DFT-r2SCAN run on YIrAl (P-62m) finished: bulk modulus = 127 GPa
DFT-r2SCAN run on ordered In0.25Sc0.75N (R3m) finished: C33 = 241.5 GPa, C44 = 40.61 GPa, VRH Poisson's ratio = 0.350, longitudinal wave velocity of the polycrystalline aggregate = 7.027 km/s, aggregate shear-wave velocity VS = 3.374 km/s, Debye temperature from elastic constants = 459.8 K
PET-OMAD-S+D3(BJ) (machine-learned potential) run on P3Cl14Br (I4/m), -2% strain applied along the [110] axis finished: average volume per atom = 23.8 Å3/atom
DFT-r2SCAN run on Co3NiGa2 (P-3m1) finished: calculated band-gap energy = 0.00 eV
HLE16 run on KMgCuSe2 (P2/c) finished: electron effective mass = 0.43 m_e
DFT-r2SCAN run on Lu2GeTe (I-42d) finished: average volume per atom = 35.5 Å3/atom
DFT (LDA) run on α-Ti3C2Si finished: density of states within about 0.4 eV of the Fermi energy = 0.315 states/eV per atom
DFT-HSE06 run on YbPt5 (Cm), -2% equibiaxial strain in (001) finished: density of states within about 0.2 eV of the Fermi energy = 0.799 states/eV per atom